DFT results

Task: estimate the EAM (force field) result for rhombohedral AuAg [R-3m, rhombohedral].
Answer: volume 17 Å³ per atom